Calculated properties

Formula, Space group, System, Theory, Remark, Surface energy [J/m2], measured
Ge₃C, P3m1, "(112̄0) facet, 3.6 Å film", GGA-PBEsol, -, 0.5, -
rock salt ZrC, -, "(001) facet, 7.1 Å film", GGA-PBE, -, 1.6, ZrC (Fm-3m): mean surface energy 0.9 J/m²
Na₄SnS₄, P4̄2₁c, "(001) facet, 7.0 Å film", SevenNet-l3i5+D3(BJ) (machine-learned potential), -, 0.5, -
MoPt₂, Immm, "(001) facet, 8.3 Å film", GGA-PBEsol, -, 2.7, -
CdHg₄Se₅, I4̄m2, "(100) facet, 4.4 Å film", PET-MAD-S 1.6 (machine-learned potential), -, 0.2, -
HfZrO4, P21/m, "(010) surface, 3.6 Å film", PET-MAD-S 1.6 (machine-learned potential), -, 1.1, -
PdSe2, Pa-3, "(111) surface, 10.9 Å film", PET-OMat-S (machine-learned potential), -, 0.6, -
TiMoC2, R-3m, "(11-20) surface, 6.1 Å film", r²SCAN, -, 3.1, -
ZrTiSi₂, Pmn2₁, "(100) facet, 5.6 Å film", GGA-PBEsol, doubtful: it includes the strain energy of another functional's geometry, 2.1, -
ZrO2, P42/nmc, "(100) surface, 8.9 Å film", GGA-PBE, doubtful: it includes the strain energy of another functional's geometry, 1.3, "ZrO2 (tetragonal, P42/nmc): mean surface energy 0.9 J/m² (nanostructure, surface enthalpy, nanocrystalline samples, area from XRD crystallite size, oxide melt solution calorimetry)"
WC-type TaN, -, "(112̄0) facet, 8.8 Å film", MACE-MPA-0 (machine-learned potential), -, 2.7, -
GaAlAs₂, R3m, "(112̄0) facet, 8.0 Å film", r²SCAN, -, 0.8, -
Ti3CN2, I4/mmm, "(001) surface, 19.1 Å film", RPBE, doubtful: it includes the strain energy of another functional's geometry, 0.8, -
InC, P6₃/mmc, "(0001) facet, 5.0 Å film", r²SCAN, doubtful: it includes the strain energy of another functional's geometry, 0.5, -
half-Heusler LuPtBi, F4̄3m, "(110) facet, 11.8 Å film", optB88-vdW, doubtful: it includes the strain energy of another functional's geometry, 1.2, -
Ta₂BP, R3̄m, "(112̄0) facet, 6.7 Å film", r²SCAN, -, 2.6, -
LaTiGe₂, Cmcm, "(001) facet, 8.3 Å film", GGA-PBEsol, -, 1.4, -
Fe₂CoCu, Pmmm, "(110) facet, 8.3 Å film", GGA-PBE, -, 2.0, -
TaNb₂CN₂, Imm2, "(010) facet, 4.4 Å film", GGA-PBEsol, doubtful: it includes the strain energy of another functional's geometry, 1.7, -
rock salt TaC, -, "(110) facet, 4.7 Å film", PET-MAD-S 1.6 (machine-learned potential), -, 3.8, TaC (phase not stated): mean surface energy 1.29 J/m² (1373 K)
AgInSn, P3m1, "(11-20) surface, 8.4 Å film", PET-OMat-S (machine-learned potential), -, 0.3, -
CaZnO2, R-3m, "(11-20) surface, 8.0 Å film", r²SCAN, -, 1.4, -
rock-salt YBi, Fm-3m, "(001) surface, 12.5 Å film", PET-OMat-S (machine-learned potential), -, 0.5, -
HfZr, P6̄m2, "(112̄0) facet, 9.5 Å film", LDA, doubtful: it includes the strain energy of another functional's geometry, 2.0, -
MnCoPdNi, Pmm2, "(110) facet, 4.2 Å film", BLYP, doubtful: it includes the strain energy of another functional's geometry, 1.3, -
wurtzite CdS, P63mc, "(10-10) surface, 14.6 Å film", Stillinger-Weber (force field), -, 0.8, -
Y2AlSnGe2, C2/m, "(100) surface, 5.2 Å film", GGA-PBE, -, 1.0, -
GeSiO₄, Cmmm, "(010) facet, 6.1 Å film", MS2, doubtful: it includes the strain energy of another functional's geometry, 0.9, -
Ga3PAs2, Imm2, "(010) surface, 11.8 Å film", r²SCAN, -, 0.7, -
ScInN₂, P4/mmm, "(110) facet, 6.9 Å film", r²SCAN+SOC, doubtful: it includes the strain energy of another functional's geometry, 1.2, -
PtSeTe, P3m1, "(11-20) surface, 9.8 Å film", MACE-MPA-0 (machine-learned potential), -, 0.7, -
CdHgSe₂, P3m1, "(112̄0) facet, 6.5 Å film", PET-OMAD-S (machine-learned potential), -, 0.2, -